Simulation summary

r2SCAN run on ordered RuSn0.25Si0.75 [#146] finished: E_form = -0.41 eV per atom
optB88-vdW run on PbSiGe2 [P3m1] (remark: doubtful: it includes the strain energy of another functional's geometry) finished: E_form = 0.28 eV per atom
PBE run on CsLiTa2O6 [#123] (remark: doubtful: it includes the strain energy of another functional's geometry) finished: E_form = -2.52 eV per atom
LDA run on Mo6AlSi [#200] (remark: doubtful: it includes the strain energy of another functional's geometry) finished: E_form = -0.29 eV per atom
r2SCAN run on VNi2AlO6 [R3] (remark: doubtful: it includes the strain energy of another functional's geometry) finished: E_form = -2.13 eV per atom
PBEsol run on Pb2ZrTiO6 [Fm-3m] finished: E_form = -2.47 eV per atom
r2SCAN run on Li6MgCl8 [#225] finished: E_form = -2.08 eV per atom
r2SCAN+rVV10 run on ordered Ta0.5Nb0.5P [#44], 33% unlike-species pairs, Imm2 ordering (remark: doubtful: it includes the strain energy of another functional's geometry) finished: E_form = -1.06 eV per atom
PBEsol run on ordered Ta0.5Nb0.5N [#187] finished: E_form = -1.29 eV per atom
LDA run on GeSc2Te4 [I-4m2] finished: E_form = -0.85 eV per atom
MACE-MPA-0 (machine-learned potential) run on KScAlTaO6 [#99] finished: E_form = -2.89 eV per atom
PBEsol run on K3CuCr2O8 [#164] finished: E_form = -1.85 eV per atom
r2SCAN run on GeAs2S2Te2 [Cm] finished: E_form = 0.00 eV per atom
revPBE run on MnFePdNi [#156] (remark: doubtful: it includes the strain energy of another functional's geometry) finished: E_form = 0.17 eV per atom
PBE run on Sr2TiPbO6 [Fm-3m] finished: E_form = -2.37 eV per atom
PET-OMAD-S (machine-learned potential) run on Ta3Ge2Si [#164] finished: E_form = -0.05 eV per atom